Calculated properties

crystal & space group & system & method & c-axis lattice thermal conductivity at 300 K from the Boltzmann transport equation with r2SCAN [W/m·K] \\
\hline
Cu$_{2}$SiTe$_{3}$ & Cc, no. 9 & temperature: 300 & r2SCAN & 6.09 \\
ScSiTe$_{3}$ & R-3, no. 148 & temperature: 300 & r2SCAN+rVV10 & 1.12 \\